Calculated properties

Task: estimate the PET-OMat-S (machine-learned potential) result for NiRu₃Al₃ (Cm).
Answer: formation enthalpy -0.43 eV atom⁻¹

Task: estimate the PET-OMAD-S (machine-learned potential) result for W2Rh2C (R-3m) (remark: without LO-TO splitting).
Answer: highest optical phonon frequency at Γ 742 cm-1

Q: What does GGA-PBE give for ScLuO₃ (P3m1)?
A: The calculated bandgap energy is 3.56 eV.

Q: What does PET-OMat-S (machine-learned potential) give for FePt₂Ni (P4/mmm)?
A: The formation enthalpy is -0.22 eV atom⁻¹.

Q: What does SCAN give for Al₂B₂N₃P (Pmm2) (at 1 GPa) (remark: doubtful)?
A: The hole effective mass (harmonic mean over directions) is 0.883 mₑ.

Task: estimate the PBE+U result for Cs2Cu3MnO4 (Ibam).
Answer: a 5.388 Å, b-axis lattice constant 10.75 Å and c 12.06 Å

Task: estimate the GGA-PBE result for GaAlP₂ (P3m1) (+1.6% uniaxial strain along [0001]).
Answer: a 3.872 Å, c 6.484 Å, mass density 3.130 g/cc, average nearest-neighbor distance 2.384 Å, min. P–1NN distance 2.381 Å and maximum distance from P to its first-shell neighbors 2.415 Å

Q: What does GGA-PBEsol give for Fe₃C (iron carbide) (Pnma) (-1.6% biaxial strain in the (001) plane)?
A: The maximum distance from Fe to its first-shell neighbors is 1.963 Å and the lattice strain Δd/d_0 of the (001) planes is 1.810 %.

Q: What does GGA-PBE give for Mo2ZrN3 (P-3m1) (+2% biaxial strain in the (0001) plane, other dimensions held)?
A: The average DOS within approximately ±0.4 eV of the Fermi level is 0.589 states/eV per atom, the total energy per atom referenced to zero strain is 17.49 meV per atom and the average in-plane stress (σ_xx + σ_yy)/2 (tensile > 0) is 12.67 GPa.

Task: estimate the PET-OMat-S (machine-learned potential) result for Fe₂CoNi (I4̄m2).
Answer: average volume per atom 11.3 Å3/atom

Q: What does HSEsol give for WSnTe₄ (P6̄m2)?
A: The calculated bandgap energy is 0.00 eV.

Task: estimate the rev-vdW-DF2 result for MoSSe (P3m1) (on the lattice of HfSSe).
Answer: mean Fermi speed 1.639 10⁵ m/s

Task: estimate the GGA-PBEsol result for WMoMnB₂ (Cmmm) (-2.25% biaxial strain in the (001) plane).
Answer: calculated bandgap energy 0.00 eV

Task: estimate the HSE06 hybrid DFT result for Pb₃S₂Se (P3̄m1) (-0.8% biaxial strain in the (0001) plane).
Answer: calculated minimum direct band gap 0.454 eV

Q: What does MACE-MPA-0 (machine-learned potential) give for NaLiNb₂O₆ (R3)?
A: The formation enthalpy is -2.60 eV atom⁻¹.

Q: What does WC give for InGa₂PAs₂ (Imm2) (remark: doubtful: it includes the strain energy of another functional's geometry)?
A: The formation enthalpy is -0.28 eV atom⁻¹.

Experimentally, Si0.5Ge0.5 (alloy, amorphous) has an optical gap of 1.45 eV (film, hydrogenated a-Si,Ge:H, about 50 at.% Ge, glow discharge, Tauc plot).
Q: What does LAK give for SiGe (P3m1) (+1.6% biaxial strain in the (0001) plane, other dimensions held)?
A: The calculated bandgap energy is 0.83 eV.

Task: estimate the GGA-PBEsol result for CoRhAl₂ (Imm2) (remark: doubtful: it includes the strain energy of another functional's geometry).
Answer: formation enthalpy -0.81 eV atom⁻¹

Task: estimate the GGA-PBEsol result for PtPdNi2Ge4 (Pm) (+2% biaxial strain in the (001) plane) (remark: doubtful: the average over energy may be far from the value at the Fermi level itself, and can even change the other way).
Answer: average DOS within approximately ±0.2 eV of the Fermi level 0.283 states/eV per atom

Task: estimate the GGA-PBE result for Ge₃Si₅C₅Sn₃ (R3m) (+4.5% biaxial strain in the (0001) plane, other dimensions held).
Answer: average nearest-neighbor distance 2.140 Å, min. C–1NN distance 1.906 Å and maximum distance from C to its first-shell neighbors 2.284 Å

Task: estimate the r2SCAN meta-GGA result for ScCu₂GaO₄ (P3̄m1) (-1.5% biaxial strain in the (0001) plane).
Answer: calculated minimum direct band gap 2.177 eV

Q: What does GGA-PBE give for ZrSSe (Imma)?
A: The formation enthalpy is -1.44 eV atom⁻¹.

Q: What does r2SCAN+D4 give for Al₂PAs (R3m) (+3% uniaxial strain along [0001])?
A: The average volume per atom is 21.8 Å3/atom.

Q: What does DFT-LDA give for HfZrTi2O8 (P2) (remark: doubtful: it includes the strain energy of another functional's geometry)?
A: The formation enthalpy is -3.71 eV atom⁻¹.